Task: estimate the transition-state theory on optB88-vdW//r²SCAN+rVV10 result for the reaction O-H* + Ru(chd)(CO)3 → O-Ru(CO)3(chd·H)* (Ru(chd)(CO)3 = tricarbonyl(1,3-cyclohexadiene)ruthenium) on a-MoO₃ surface (4.1 OH nm⁻²) representing the native oxide of molybdenum (at a gas pressure of 10 Pa, in a 1.46 nm² simulation cell) (remark: r2SCAN+rVV10 missed its lab check on sticking probabilities; an electron probably moves on adsorption; one patch of a glass that a learned potential made; with estimated vibrations).
Answer: Arrhenius activation energy referenced to the adsorbed state at 250 °C 0.97 eV, log10 of the first-order rate constant for reaction of the adsorbed species, in s⁻¹, at 250 °C 3.2 and log10 of the forward turnover frequency in s⁻¹ at 250 °C, neglecting the reverse reaction -0.1

Q: What does BEEF-vdW on rescaled rev-vdW-DF2 geometries give for H diffusion toward the bulk at the Ru(0001) surface (H coverage 1.7 × 10¹⁴ cm⁻², on-surface → subsurface (to 2.15 Å depth), lowest-energy site for each)?
A: The ZPE-uncorrected overall barrier is 1.03 eV.

Q: What does r²SCAN + a Boltzmann size-effect model give for C40 tantalum disilicide in P6₂22 ((10-11) surface orientation, [-12-10] transport direction, no grain boundaries, purely diffuse surface scattering) (remark: not checked against measurements; its bulk resistivity comes from a calculation that missed its lab check)?
A: The resistivity at 295 K for a film thickness of 5 nm is 53.4 micro-ohm cm, the resistivity at 295 K for a film thickness of 10 nm is 45.6 micro-ohm cm and the resistivity at 295 K for a film thickness of 20 nm is 41.3 micro-ohm cm.

Q: What does r²SCAN + Boltzmann transport with a constant mean free path give for low-temperature LaIr₂Si₂ (r2SCAN-optimized geometry) (remark: this method missed its lab check; so anisotropic that a polycrystal's value can lie far from the mean)?
A: The ordinary Hall coefficient R_0 at 295 K in a weak field parallel to a (negative for electron-like carriers) is 4.27 ×10⁻¹⁰ m³/C, the ordinary part of the weak-field Hall coefficient at 295 K for H//c (R_H < 0 if electron-like) is 0.311 ×10⁻¹⁰ m³/C and the orientation-averaged normal Hall coefficient at 295 K (low field, negative for n-type conduction) is 2.95 ×10⁻¹⁰ m³/C.

Q: What does HSE06 (partly with r²SCAN force constants) + T-matrix and Boltzmann transport give for Cl on As's site in cubic BAs in F-43m (neutral, 2 unpaired electrons, 1e20 defects/cm³) (remark: the same calculation in r2SCAN missed its lab check; leaves out scattering by the defect's spin or reorientation; from a small supercell, whose images affect the defect strongly)?
A: The mean phonon-defect scattering rate at 1.5 THz (mass perturbation only) is 0.057 ns⁻¹, the mean phonon-defect scattering rate at 2 THz (mass perturbation only) is 0.18 ns⁻¹, the mean phonon-defect scattering rate at 3 THz (mass perturbation only) is 0.96 ns⁻¹, the mean phonon-defect scattering rate at 4 THz (mass perturbation only) is 3.7 ns⁻¹, the mean phonon-defect scattering rate at 6 THz (mass perturbation only) is 27 ns⁻¹ and the mean phonon-defect scattering rate at 8 THz (mass perturbation only) is 47 ns⁻¹.

Task: estimate the HSE06-D3(BJ) on r²SCAN+rVV10 geometries result for R-stacked bilayer MoSe₂ halfway between the AbA BcB and AbA CaC stackings (biaxial strain of -4%, stacking sequence read from the bottom up, capital letters denote anions) (remark: not checked against measurements; sensitive to the layer spacing, which this method didn't relax).
Answer: total energy referenced to the AbA BcB-stacked structure 26.44 meV per unit cell

Q: What does r²SCAN give for an N vacancy with added 2 F near the interface of Si3N4 on Si(001) (0.1 Å into the Si from interface 1) (remark: one site in one model; shallow levels aren't counted)?
A: The stable defect charge at E_F − E_V = 0, with E_V that of Si is 1 e and the thermodynamically stable charge state for E_F at the Si CBM is 0.00 e.

Q: What does r²SCAN on r²SCAN+rVV10 geometries give for an O atom (bonded to Mo) of intact adsorbed MoO2Cl2 on InGaZnO₄ (amorphous, bare surface) (adsorbed at an areal density of 0.86/nm²) (remark: one small patch, and a learned potential made the glass; partly dissociated, with a bond stretched by over 18%; at best metastable, as a reacted form is lower)?
A: The Bader charge on O in the ground state is -0.71 e.

Task: estimate the CCSD(T)//ωB97X-D3(BJ) result for the gas-phase dissociative electron attachment e⁻ + PbOCl → PbO⁻ + Cl (remark: not checked against measurements).
Answer: thermodynamic energy threshold E_thr at 0 K 0.90 eV

Q: What does HISS give for a La–H defect pair (La_Hf–Hᵢ) in monoclinic hafnium dioxide (μ_tot(q = 0) = 0 μB, μ_tot(q = -1) = 1 μB) (remark: one charge is never the lowest (negative U); from an extrapolated curve; such barriers missed their lab check, and real ones can be far lower)?
A: The height of the crossing point above the initial-state minimum in the configuration coordinate diagram, electron capture at q = 0 is 0.13 eV and the Marcus barrier for electron capture in charge state 0 is 0.15 eV.

Q: What does a collision-limit estimate on CCSD(T)//PBE0-D3(BJ) give for the gas-phase reaction SeCl(NiPr2) → SeCl + NiPr2 (remark: not checked against measurements)?
A: The log10(k∞,max/s⁻¹) at 200 °C is -6.6, the log10(k∞,max/s⁻¹) at 300 °C is -2.1 and the log10(k∞,max/s⁻¹) at 400 °C is 1.0.

Task: estimate the r²SCAN+rVV10 result for the reaction H2 → H* + H* on bare RuO₂(110) surface (1.18 nm² supercell) (remark: r2SCAN+rVV10's magnetism here may be an artefact).
Answer: Bader charge of the reacting Ru atom at the transition state 1.68 e and Bader charge of the reacting O atom at the transition state -0.91 e